amorphous indium gallium oxide with an atomic In:Ga ratio of 1:2, In atom (bonded to 5 O; 3.91 Å from the defect) at interstitial H (charge +1; as a hydroxyl; nearest metals Ga at 2.4 Å, In at 2.8 Å, Ga at 2.8 Å, In at 3.0 Å and Ga at 3.1 Å) by LAK on r2SCAN geometries (remark: such values missed their lab check, which had only other elements; a learned potential made the glass; the sign means little, as η is near 1) => quadrupole coupling constant C_Q of ¹¹⁵In -191 MHz
zinc-blende InAs (space group F-43m), interstitial Al, charge +3, no free-carrier scattering, 1e20 defects/cm³ by PBEsol (partly with r2SCAN force constants) + T-matrix and Boltzmann transport (remark: the same calculation in r2SCAN missed its lab check on dopants that give free carriers; the defect's scattering is probably a little low; the host's gap nearly or wholly closes in this functional) => mean defect-induced phonon scattering rate at 0.5 THz 0.064 ns⁻¹, mean defect-induced phonon scattering rate at 1 THz 11 ns⁻¹, mean defect-induced phonon scattering rate at 1.5 THz 79 ns⁻¹, mean defect-induced phonon scattering rate at 2 THz 63 ns⁻¹
(111) face of TiN with a full O adlayer, one-third H-capped, occupying the positions of the missing next N layer, surface Ti atom (bonded to 3 O and H, and to Cl of the adsorbate; 0.6 Å above the adsorbate-free surface's top heavy atom) beside intact adsorbed TaCl5, surface concentration Γ = 1.08 nm⁻² by r2SCAN on r2SCAN+rVV10 geometries (remark: an idealized termination; a bond of the surface opens) => Ti Bader charge (ground state) 2.15 e, net Bader charge of the core-ionized titanium atom, core-hole charge included 1.77 e
orthorhombic titanium monosilicide (space group Pnma), one added atom of germanium, Si-site kick-out, with the displaced Si kept in the cell by r²SCAN => Bader charge on Ge -1.23 e, local magnetic moment on Ge 0 μ_B, defect relaxation volume 19.8 Å³, minimum Ge-Si distance 2.45 angstrom, minimum Ge-Ti distance 2.56 angstrom
reaction Si2H6* → 2 SiH3* on Ni/Si-terminated NiSi(111) precovered with 0.6 iPr-dad per nm², 1.54 nm² cell, iPr-dad: 1,4-diisopropyl-1,4-diazabutadiene by optB88-vdW//rev-vdW-DF2 (remark: the same calculation in rev-vdW-DF2 missed its lab check on clean surfaces' barriers) => reverse activation energy relative to the separately adsorbed products 2.15 eV, ETS relative to the gas-phase reactant 0.14 eV
ferroelectric t-BaTiO3(001) (P4mm) between (001)-oriented chromium plates with no voltage across them, 16 cation planes thick, ending in TiO2 below and BaO above, bcc Cr strained to fit the film, abrupt single-domain model, polarized away from the top interface, reached by spontaneous reversal from the opposite polarity, planes counted from the interface that the polarization points away from by r2SCAN+rVV10 (remark: not checked against measurements) => mean Bader charge per cation in cation plane 13 1.56 e, mean Bader charge per cation in cation plane 14 2.28 e, mean Bader charge per cation in cation plane 15 1.57 e, mean Bader charge per cation in cation plane 16 1.85 e
bixbyite yttrium(III) oxide, Si on the Y site, charge 0, spin 1/2, on the Y site with 6 O at a mean 2.28 Å, about C1 symmetry, nucleus: Y with 6 O at 2.22 to 2.75 Å, 3.9 Å from the atom with the most spin by HSE (remark: hardly checked against measurements for such a metal; this charge is never the stable one; the orbital term is left out, and may be large; the isotropic part lacks core polarization) => ⁸⁹Y hyperfine A-tensor eigenvalue of smallest magnitude -61.8 MHz, ⁸⁹Y hyperfine A-tensor eigenvalue of second-largest magnitude -63.6 MHz, yttrium-89 principal hyperfine coupling of greatest magnitude -78.2 MHz
α-quartz silicon dioxide, Al on the Si site neighboring Ga on the Si site, defect charge -1, electron spin 1/2, point symmetry ~C1 by HSE => total spin-up minus spin-down population of the Al atoms -0.01 electrons, total spin-up minus spin-down population of the Ga atoms -0.01 electrons, total spin-up minus spin-down population of the O atoms 1.01 electrons, total spin-up minus spin-down population of the Si atoms 0.00 electrons
bare monoclinic ZrO2(-111), surface Zr atom (bonded to 5 O, and to O of the adsorbate; 1.1 Å below the adsorbate-free surface's top heavy atom) beside intact adsorbed CF3COOH, coverage 0.75 per nm² by r2SCAN ΔSCF on r2SCAN+rVV10 geometries (remark: its lab check passed, but had no case like this; its calibration, in a metal, may not carry over; at best metastable, as a reacted form is lower; a bond of the surface opens; less sure for a transition metal in a compound) => Zr 3d5/2 core-level binding energy (CLBE, from the surface's pre-adsorption vacuum level, aligned to one measured peak) 186.67 eV
cubic PdCu (space group Pm-3m), under [111] uniaxial tensile stress by GGA-PBEsol (remark: past the first instability in r2SCAN) => tensile Cauchy stress σ at a strain of 10% 15.6 GPa, tensile Cauchy stress σ at a strain of 12.5% 17.2 GPa, tensile Cauchy stress σ at a strain of 15% 18.1 GPa, tensile Cauchy stress σ at a strain of 17.5% 18.6 GPa, tensile Cauchy stress σ at a strain of 20% 18.7 GPa, tensile Cauchy stress σ at a strain of 22.5% 18.6 GPa
ring opening of adsorbed cyclo[C(CHCH)CHCHCHCH] to CHCHCHCHCCHCH* on Rh(100) by r2SCAN+rVV10//rev-vdW-DF2 (remark: not checked against measurements) => ΔrE for separately adsorbed species 0.31 eV
monoclinic BiSbTe3 (space group P2/m), Se on the Te site, ordered alloy, 1e site, 2 Sb + 4 Bi neighbours at a mean 3.23 Å by HSE => shortest Se–Bi bond length, q = 0 3.10 angstrom, distance of the Se atom from the lattice site, charge 0 0.01 angstrom
pyridine on clean Re(0001), intact molecule, surface coverage 0.95 nm^-2 by r2SCAN+rVV10 => net charge of the adsorbed species by Bader partitioning -0.83 e, change in work function on adsorption (ΔΦ) -0.85 eV
an In dangling bond (backed by two P and one O) with added H near the interface of Al2O3 on In-terminated InP(001), 0.3 Å into the InP from interface 2, the lower cation-terminated (001) face of InP against Al2O3 by HISS (remark: one site in one model; shallow levels aren't counted; a lower structure may be missing; a form with H as a separate proton is probably lower) => sole stable charge state within the InP band gap 0.00 e
amorphous gallium zinc oxide with an atomic Ga:Zn ratio of 1:1, Ga atom (bonded to 4 O; 3.56 Å from the defect) at an O vacancy holding two H (charge +2; as one H on metal and a hydroxyl; the missing O was bonded to 2 Ga and 1 Zn; nearest metals Ga at 1.9 Å, Ga at 1.9 Å, Ga at 3.5 Å, Zn at 3.8 Å and Ga at 3.8 Å) by HSE06 on r2SCAN geometries (remark: such values missed their lab check; a learned potential made the glass; includes a lasting rearrangement of the glass) => C_Q (e²qQ/h) of ⁷¹Ga -14.3 MHz
m-hafnium dioxide, La on the Hf site neighboring interstitial Li, most stable geometry for each charge state by DD-r2SCAN (remark: not checked against measurements) => relaxation volume in charge state +1 with the Fermi level at the valence band maximum 19.6 Å³, relaxation volume at charge +1, Fermi level at the bottom of the conduction band 20.9 Å³
initially bare Al(110), then modified (added F: 2.2 per nm²), recoil ejection of F from the surface, kick along the outward normal to the F atom, which has 1 F-Al bond to the surface and is outermost, 0.90 nm² cell at 0 K by r²SCAN => initial length of the F–Al bond to the surface 1.67 angstrom, atoms-in-molecules (AIM) charge on the kicked F before the impulse -0.88 e, mean Bader charge on the bonded Al neighbors before the kick 0.89 e
gallium(III) nitride, F on the N site neighboring Mn on the Ga site, total magnetic moment 4 μB for q = +2 and 5 μB for q = +1 by HSE => ε(2+/1+) − Ev 0.72 eV, Ec − ε(2+/1+) 2.50 eV
pristine Mo(110), band of the C-O stretch of O bonded to C and two Mo (the higher in wavenumber of 2 such; one mode per cell) at the reacting site after the step W(CO)6 → W(CO)5* + CO*, 1.1 nm² surface cell by GGA-PBEsol (remark: such values missed their lab check in r2SCAN+rVV10; the product may have lower forms) => harmonic frequency 1351 1/cm
cubic niobium(IV) carbide (space group Fm-3m), interstitial N, preferred site, N chemical potential from N2(g) by RPBE on rescaled r2SCAN geometries (remark: not checked against measurements; the defect's cell may have distorted, which slightly raises its energy) => solution energy E_sol excluding zero-point energy 4.06 eV, solution energy with zero-point vibrational energy (ZPVE) evaluated at the r2SCAN level 4.09 eV
Ru(0001) + 1/4 ML O (hcp hollows, 2×2), band of the C-C stretch of CH bonded to two C and Pt (mixed with the bend of CH bonded to two C and Pt; C-C stretch of CH3 bonded to C; the highest in wavenumber of 3 such; one mode per cell) at the reacting site after the step Pt(MeCp)Me3 → Pt(MeCp)Me2* + Me*, 1.0 nm² surface cell by rev-vdW-DF2 (remark: the product may have lower forms) => ⟨d⟩ of the stretching bonds 1.428 angstrom
gaseous ZnMe(hfac), name: (hexafluoroacetylacetonato)(methyl)zinc by G0W0@ωB97X-D3(BJ)//ωB97X-D3(BJ) (remark: not checked against measurements) => ionisation energy of occupied level 26, counted from the highest, degenerate levels grouped 24.0 eV, ionisation energy of occupied level 27, counted from the highest, degenerate levels grouped 24.9 eV, ionisation energy of occupied level 28, counted from the highest, degenerate levels grouped 25.9 eV, ionisation energy of occupied level 29, counted from the highest, degenerate levels grouped 33.1 eV, ionisation energy of occupied level 30, counted from the highest, degenerate levels grouped 38.5 eV
uncovered, distorted (100) face of TaN in its cubic phase, surface Ta atom (bonded to 5 N, and to F of the adsorbate; 0.5 Å below the adsorbate-free surface's top heavy atom) beside reacted CH3F (split into CH3 (on Ta) and F (on Ta)), surface concentration Γ = 0.65 nm⁻² by r2SCAN on r2SCAN+rVV10 geometries (remark: the thin slab distorts; the surface is metastable, as it has a lower form; other products may be lower) => Ta Bader charge (ground state) 2.22 e, net Bader charge of the core-ionized tantalum atom, core-hole charge included 1.73 e
cubic gallium(III) phosphide (space group F-43m), substitutional S on the P site at the Ga core of the Lomer edge dislocation, Burgers vector 1/2⟨110⟩, line along ⟨110⟩, glide plane (001), core structure: 5/7 ring, one defect per 15.4 Å of line by HSE06 on r2SCAN geometries (remark: the same calculation in r2SCAN missed its lab check in Si; includes the potential of a charged line, which depends on the cell; the crystal between the cell's cores is strongly sheared) => dislocation binding energy of the defect with charge +1, positive if attractive 1.00 eV